Simulation summary

Crystal	Case	Theory	Remark	Mean bond length ⟨d(Ni–N)⟩ [Å]	min. intermol. O-H dist. [Å]	Closest intermolecular H···H contact [Å]	Closest intermolecular N···N contact [Å]	Closest intermolecular Ni···Ni contact [Å]
solid Ni(C4H7N2O2)2 (C4H7N2O2 has SMILES CC(=N[O-])C(C)=NO)	molecular crystal, space group C2/c	rev-vdW-DF2	the crystal has an imaginary mode	1.870	2.20	2.19	3.13	3.14